Task: estimate the r²SCAN result for tetragonal La2CoIrN [No. 123].
Answer: colour CIELAB (L*) 79, colour CIELAB (a*) -2, colour CIELAB (b*) 4 and colour CIELAB (C*) 5

Task: estimate the r²SCAN result for tetragonal Ba2Pd4Zn3Sn [No. 115].
Answer: colour CIELAB (L*) 82, colour CIELAB (a*) -2, colour CIELAB (b*) 10 and colour CIELAB (C*) 11

Q: What does r²SCAN give for monoclinic V8C3N2 [No. 12]?
A: The colour CIELAB (L*) is 80, the colour CIELAB (a*) is -2, the colour CIELAB (b*) is 3 and the colour CIELAB (C*) is 4.

Task: estimate the r²SCAN+rVV10 result for 1T-TiSeS [P3m1].
Answer: colour CIELAB (L*) 69, colour CIELAB (a*) 10, colour CIELAB (b*) 17 and colour CIELAB (C*) 20

Q: What does r²SCAN+rVV10 give for rhombohedral Bi7Sb3 [No. 160]?
A: The colour CIELAB (L*) is 90, the colour CIELAB (a*) is -2, the colour CIELAB (b*) is -2 and the colour CIELAB (C*) is 3.

Q: What does r²SCAN give for orthorhombic Y2Ni2Ag [No. 65]?
A: The colour CIELAB (L*) is 80, the colour CIELAB (a*) is -1, the colour CIELAB (b*) is 5 and the colour CIELAB (C*) is 5.

Task: estimate the r²SCAN result for Pt2GaGe [P21/m].
Answer: colour CIELAB (L*) 77, colour CIELAB (a*) -1, colour CIELAB (b*) -2 and colour CIELAB (C*) 2

Task: estimate the r²SCAN+rVV10 result for orthorhombic BaAu3Sb [No. 63].
Answer: colour CIELAB (L*) 79, colour CIELAB (a*) -3, colour CIELAB (b*) 5 and colour CIELAB (C*) 6